{"compound": "In2ZrBr6", "space_group": "R-3", "method": "r2SCAN+rVV10", "computed smallest direct gap [eV]": 2.469}
{"compound": "YSiTe3", "space_group": "P-31m, #162", "method": "HSE06+D3", "lattice constant a [Å]": 7.235, "lattice constant c [Å]": 7.436, "density [g/cm³]": 4.924, "mean distance to the nearest neighbour [Å]": 2.587}
{"compound": "InGaBi2", "space_group": "I-42d, #122", "system": "+2.4% biaxial strain parallel to (001)", "method": "DFT-r2SCAN", "computed band gap [eV]": 0.00}
{"compound": "B2 LaIn", "method": "HSEsol", "volume [Å³/atom]": 29.8}